* thallium oxide (Tl₂O) [R3̄m, #166]: HSE06 calculated E_gap 1.00 eV
* magnesium antimonide (MgSb₂) [I4₁22, #98]: HSE06 calculated E_gap 1.31 eV
* K2SeS4 [Pnma]: HSE06 calculated E_gap 2.46 eV
* magnesium beryllium telluride (Mg₃BeTe₄) [P4̄3m, #215]: G0W0 with spin-orbit coupling calculated E_gap 3.78 eV
* ZnSiAs₂ [Pna2₁, #33]: HSE06 calculated E_gap 1.68 eV [experiment: ZnSiAs2 (chalcopyrite, I-42d): band gap = 1.7 eV (298 K)]
* Na₄MgGa₁₀Ge(N₃)₄N₁₂ [Cmc2₁, #36]: r²SCAN calculated E_gap 2.20 eV
* MoB₂Te₄ [P6̄m2, #187]: r2SCAN+rVV10 calculated E_gap 0.98 eV
* Ag2BeSiSe4 [I-4]: HSE06 calculated E_gap 2.45 eV